DFT results

Calculations on WMoGe2Si2 [P4/mmm] with DFT (r2SCAN) yield a DOS within ~0.4 eV of EF of 0.152 states/eV per atom.
With hybrid DFT (HSE06), we obtain for rhodium-site gold (AuRh) in HfRh2Zn [Fm-3m] (1 out of 16) a DOS within ~0.4 eV of EF of 0.290 states/eV per atom.